Computed values

Calculations on cubic HfPdZn<sub>2</sub> (space group F-43m) with GGA-PBEsol yield a bulk modulus B of 143 GPa.
Calculations on Ru3RhAl4 (space group Pmmm) with MACE-MPA-0 (machine-learned potential) yield a bulk modulus B of 198 GPa.
Calculations on MgCd3SeTe3 (space group P3m1) with PET-MAD-S 1.6 (machine-learned potential) yield a bulk modulus B of 39 GPa.
With PET-OMAD-S (machine-learned potential), we obtain for orthorhombic Ga<sub>2</sub>Al<sub>2</sub>N<sub>3</sub>P (space group Cmm2) a bulk modulus B of 148 GPa.